DFT results

When Zn3CdSSe2Te (space group P1) is calculated with HSE06, the calculated VBM–CBM gap is 2.00 eV.
When cubic Mg$_2$Si (+3% shear strain between [001] and [110]) is calculated with LDA, the total energy per atom referenced to zero strain is 2.870 meV atom⁻¹ and the stress in shear is 1.443 GPa.
When VSi (space group No. 198) is calculated with r2SCAN, the mean density of states in a window of roughly ±0.4 eV centred on E$_F$ is 0.537 states/eV per atom and the max. Γ phonon freq. (computed cell) is 473.9 cm⁻¹.
We ran PBEsol+SOC on Hf$_5$Co (space group No. 123) and found that its mean density of states in a window of roughly ±0.2 eV centred on E$_F$ is 1.105 states/eV per atom.